Simulation summary

crystal; symmetry; method; surface formation energy [J/m^2]
Pb3SnTe4 (12-38) surface; R-3m; r2SCAN+rVV10; 0.39